Simulation summary

SevenNet-l3i5 (machine-learned potential) gives Eu2Sc2CAs2 (P-6m2, hexagonal) a lowest ω_opt(Γ) (< 0 if imaginary) of 45.62 cm⁻¹.
PET-OMat-S (machine-learned potential) predicts that PtNi3Cu2Al4 (P3m1, trigonal) has a lowest ω_opt(Γ) (< 0 if imaginary) of 72.56 cm⁻¹.
DFT-PBEsol predicts that MgZn3O4 (P3m1, trigonal) has a lowest ω_opt(Γ) (< 0 if imaginary) of 70.81 cm⁻¹.
DFT-PBE gives V2Al (P42/mnm, tetragonal) a lowest ω_opt(Γ) (< 0 if imaginary) of 83.30 cm⁻¹.
PET-OMat-S (machine-learned potential) predicts that Ga4BiAs2Sb (Pmm2, orthorhombic) has a lowest ω_opt(Γ) (< 0 if imaginary) of 44.06 cm⁻¹.
DFT-PBEsol gives copper(I) bromide-V (at 2 GPa) a lowest ω_opt(Γ) (< 0 if imaginary) of 54.43 cm⁻¹.
DFT-PBE gives nickel oxide (NiO) (P42/mmc, tetragonal) a lowest ω_opt(Γ) (< 0 if imaginary) of 209.0 cm⁻¹.
DFT (LDA) gives Cs2CaH2Cl2 (P4/mmm, tetragonal) a lowest ω_opt(Γ) (< 0 if imaginary) of 37.45 cm⁻¹.
r²SCAN+rVV10 gives alpha-SnO (P4/nmm) a lowest ω_opt(Γ) (< 0 if imaginary) of 117.3 cm⁻¹.
DFT-PBEsol predicts that RbLiGe2 (Imm2, orthorhombic) has a lowest ω_opt(Γ) (< 0 if imaginary) of 11.16 cm⁻¹.
optB88-vdW gives zinc-blende GaAs (F-43m) (+3% biaxial strain in the (001) plane, other dimensions held) a lowest ω_opt(Γ) (< 0 if imaginary) of 233.2 cm⁻¹.
MACE-MPA-0 (machine-learned potential) predicts that PbCaFeNbO6 (F-43m, cubic) has a lowest ω_opt(Γ) (< 0 if imaginary) of -193.0 cm⁻¹.